| formula | space group | case | measured | functional | remark | result |
|---|---|---|---|---|---|---|
| Mg3 O8 Sn5 | P4mm | - | - | PBE+D3(BJ) | - | directional harmonic mean hole mass ⟨1/mh*⟩⁻¹ 1.378 mₑ |
| 8H-ZnS | P63mc | -1.5% (10-10) biaxial strain | unstrained ZnS (phase not stated): hole mass = 0.57 m_e (weighted average) | LDA | - | directional harmonic mean hole mass ⟨1/mh*⟩⁻¹ 0.361 mₑ |
| Ba2 O6 Sn1 Zr1 | P4/mmm | -0.5% [100] uniaxial strain | - | PBEsol | doubtful | directional harmonic mean hole mass ⟨1/mh*⟩⁻¹ 1.341 mₑ |
| SiGeO4 | P21/c | +1.5% biaxial strain in the (001) plane | - | r²SCAN | - | directional harmonic mean hole mass ⟨1/mh*⟩⁻¹ 1.329 mₑ; E(ε) − E(0) 5.603 meV atom⁻¹; average in-plane stress (σxx + σyy)/2 (tensile > 0) 7.266 GPa |
| Br2 Cs1 Ge1 I1 | P4/mmm | - | - | PBE | - | directional harmonic mean hole mass ⟨1/mh*⟩⁻¹ 0.073 mₑ |
| Ga1 In1 Se1 Te1 | R3m | - | - | r²SCAN+D3(BJ) | - | directional harmonic mean hole mass ⟨1/mh*⟩⁻¹ 0.216 mₑ |
| Ge1 O6 Pb1 Ti2 | I4mm | - | - | MS2 | - | directional harmonic mean hole mass ⟨1/mh*⟩⁻¹ 0.851 mₑ |
| Sc4Se3Te3 | - | sheet | - | revTPSS | - | directional harmonic mean hole mass ⟨1/mh*⟩⁻¹ 0.239 mₑ |
| Mo1 O6 Te1 | P4/mbm | at 10 GPa | - | PBEsol | doubtful | directional harmonic mean hole mass ⟨1/mh*⟩⁻¹ 1.737 mₑ |
| In2GaAlO6 | R3 | +1.5% biaxial strain in the (11-20) plane | - | PBEsol | doubtful | directional harmonic mean hole mass ⟨1/mh*⟩⁻¹ 1.775 mₑ |
| Ba1 Hf2 O6 Sr1 | Imm2 | - | - | PBE+U | doubtful | directional harmonic mean hole mass ⟨1/mh*⟩⁻¹ 1.957 mₑ |
| Ge7C5 | R3 | - | - | MS2 | - | directional harmonic mean hole mass ⟨1/mh*⟩⁻¹ 0.301 mₑ |
| Cd1 Mg3 O4 | Cm | - | - | PBE | doubtful | directional harmonic mean hole mass ⟨1/mh*⟩⁻¹ 2.342 mₑ |
| As1 K2 O6 Ta1 | Fm-3m | - | - | LDA | doubtful | directional harmonic mean hole mass ⟨1/mh*⟩⁻¹ 1.329 mₑ |
| Mo1 O8 W3 | P-6m2 | - | - | rVV10 | doubtful: the gap is so narrow that the bands may be inverted | directional harmonic mean hole mass ⟨1/mh*⟩⁻¹ 0.487 mₑ |
| B2 Ca1 O6 Pt1 | R-3 | +1% (10-10) biaxial strain | - | SCAN | doubtful | directional harmonic mean hole mass ⟨1/mh*⟩⁻¹ 2.170 mₑ |
| Cl3 Cs1 Ge1 | Pm-3m | using the CsGeBr3 cell parameters | - | SCAN | - | directional harmonic mean hole mass ⟨1/mh*⟩⁻¹ 0.173 mₑ |
| S2 Se2 Sn1 Zr1 | P3m1 | - | - | PBE+D3(BJ) | - | directional harmonic mean hole mass ⟨1/mh*⟩⁻¹ 0.312 mₑ |
| Mg2 Se2 Te3 Zn3 | R3m | - | - | PBEsol+U | - | directional harmonic mean hole mass ⟨1/mh*⟩⁻¹ 0.302 mₑ |
| Li2ZrTeO6 | R3 | +1.6% biaxial strain in the (0001) plane, other dimensions held | - | r²SCAN+D3(BJ)-ATM+SOC | - | directional harmonic mean hole mass ⟨1/mh*⟩⁻¹ 2.616 mₑ; E(ε) − E(0) 4.973 meV atom⁻¹; average in-plane stress (σxx + σyy)/2 (tensile > 0) 4.513 GPa |
| K2NiCl4 | P4/mmm | - | - | PBEsol | doubtful | directional harmonic mean hole mass ⟨1/mh*⟩⁻¹ 5.198 mₑ |
| Al1 B1 Ga2 P4 | P3m1 | - | - | LDA | - | directional harmonic mean hole mass ⟨1/mh*⟩⁻¹ 0.296 mₑ |
| Ge1 Li2 S3 | Cmc21 | - | - | r²SCAN | - | directional harmonic mean hole mass ⟨1/mh*⟩⁻¹ 0.722 mₑ |
| NaCl-type BaS | - | +1% (001) biaxial strain | - | PBE | - | directional harmonic mean hole mass ⟨1/mh*⟩⁻¹ 0.593 mₑ |